Calculated properties

When SrTiF6 (Fm-3m) (on the lattice of SrGeF6) is calculated with HSE06+BSE, the lowest direct exciton binding energy is 3.915 eV, the first bright exciton energy E_X is 4.590 eV and the n at 589 nm including e–h interaction is 1.538.
We ran SevenNet-l3i5 (machine-learned potential) on KNaO4Se (I-4, no. 82) and found that its atomic volume is 21.3 Å³ per atom.
When La2Na2SSe3 (Cm, no. 8) is calculated with DFT (r2SCAN), the crystallographic density D_x is 4.421 g cm⁻³, the average nearest-neighbor distance is 2.983 Å, the lattice parameter along the a axis is 13.91 Å, the cell parameter along the b axis is 4.334 Å, the c-axis lattice parameter is 7.508 Å and the angle β between the conventional lattice vectors a and c is 100.4 degrees.
When AlCdPSe (R3m, no. 160) is calculated with r2SCAN+D3(BJ), the calculated VBM–CBM gap is 2.02 eV.
We ran HISS+SOC on Li2LaBiTe4 (P2/m) (on the lattice of Li2YBiTe4) and found that its calculated smallest direct gap is 1.448 eV.
We ran hybrid DFT (HSE06) on MnFeInGa (Pmmm) (-1% biaxial strain in the (010) plane) and found that its atomic volume is 16.5 Å³ per atom.
We ran hybrid DFT (HSE06) on Si4GeC3 (P-43m) (+0.8% biaxial strain in the (001) plane) and found that its strain-induced change in total energy is 1.652 meV per atom and its average in-plane normal stress (+ tensile, − compressive) is 2.616 GPa.
When zircon-type LuVO4 (I41/amd) (+0.8% biaxial strain in the (001) plane) is calculated with DFT (PBEsol), the lowest zone-center optical phonon frequency (negative if imaginary) is 103.3 1/cm.
When S3SeSi2 (C2, no. 5) is calculated with PBEsol+D3(BJ), the directionally averaged hole effective mass (harmonic mean) is 0.912 m_0 and the mixing energy relative to SiS2 and SiSe2 in the I-42d structure is 4.921 meV per atom.
We ran r2SCAN+D3(BJ) on Br2HLu (P6_3/mmc, no. 194) and found that its enthalpy of formation is -1.82 eV/atom.
When BaLaO6Ti2 (P4/mmm, no. 123) is calculated with DFT (r2SCAN), the enthalpy of formation is -3.50 eV/atom.
When Al4Pt5W (P4/mmm, no. 123) is calculated with OFR2, the calculated VBM–CBM gap is 0.00 eV.